r2SCAN+D3(BJ)-ATM predicts that arsenic incorporated on the oxygen sublattice (As$_{\mathrm{O}}$) (3-fold site) in tribarium tungstate (Ba$_3$WO$_6$) (C2/m, No. 12) (1 in 24) (remark: doubtful: it includes the strain energy of another functional's geometry) has a substitution energy of 5.35 eV.

DFT (LDA) predicts that a (001)-cut slab of Ca$_2$PtAs$_2$ (about 10 Å thick (on the ordered crystal's own axes), with Bi for the outermost As) has a work function of 4.69 eV.

DFT (r2SCAN) predicts that cadmium incorporated on the silicon sublattice (Cd$_{\mathrm{Si}}$) in Y$_5$Si$_3$ (P6$_3$/mcm, No. 193) (8.33% Cd) has a lattice constant a of 8.487 Å, a lattice constant c of 6.434 Å, a mean distance from the doped site to its 11 nearest neighbours of 3.261 Å and a change in volume per atom of 1.399 %.

DFT (LDA) gives MgLa$_2$Y (C2/m, No. 12) a density of states within about 0.4 eV of the Fermi level of 1.199 states/eV per atom.

DFT (LDA) predicts that MoNi$_7$ (Fm$\bar{3}$m, No. 225) has a density of states within about 0.4 eV of the Fermi level of 1.484 states/eV per atom and a largest spin moment on one atom of 0.000 μB.

DFT (r2SCAN) predicts that aluminum incorporated on the palladium sublattice (Al$_{\mathrm{Pd}}$) in L12 Pd$_3$Sn (Pm$\bar{3}$m, No. 221) (1 in 24) has a substitution energy of -0.32 eV.

r2SCAN+rVV10 gives HfZrTiVTe8 (Cm) a density of states within about 0.4 eV of the Fermi level of 0.382 states/eV per atom, a spin polarisation near the Fermi level of 38.21 % and a largest spin moment on one atom of 1.778 μB.

r2SCAN+SOC predicts that TiPt2Zn2 (C2/m) (remark: doubtful: it includes the strain energy of another functional's geometry) has a formation energy of -0.66 eV/atom.

DFT (PBEsol) predicts that HgZn$_2$S$_2$Se (11$\bar{2}$0) (R3m, No. 160) (9.8 Å film) has an ionization energy of 5.49 eV.

DFT (PBEsol) predicts that a (001)-cut slab of RaCrS$_2$ (about 9 Å thick (on the ordered crystal's own axes), with Se for the outermost S) has a net magnetic moment of 0.99 μB/atom.

HISS predicts that phosphorus incorporated on the sulfur sublattice (P$_{\mathrm{S}}$) (3-fold site) in a sheet of Pd$_3$V$_2$S$_8$ (3.12% P) (remark: doubtful) has an electron affinity of 5.58 eV.

AM05 predicts that Mn$_3$Fe$_4$ (R3, No. 146) has a density of states within about 0.4 eV of the Fermi level of 1.368 states/eV per atom, a spin polarisation near the Fermi level of 42.56 % and a largest spin moment on one atom of 2.175 μB.

DFT (LDA) gives Y2Sb (P4/nmm) a density of states within about 0.2 eV of the Fermi level of 0.798 states/eV per atom.

TPSS predicts that Na$_4$InRh$_3$Se$_8$ (R$\bar{3}$m, No. 166) (remark: doubtful: it includes the strain energy of another functional's geometry) has a formation energy of -0.72 eV/atom.

DFT (r2SCAN) gives yttrium disulfide (YS$_2$) (P2$_1$/c, No. 14) a bulk modulus of 85 GPa.

DFT (PBEsol) predicts that LiScZrCoCu$_2$Al$_3$ (Pm, No. 6) has a volume of 15.5 Å³/atom.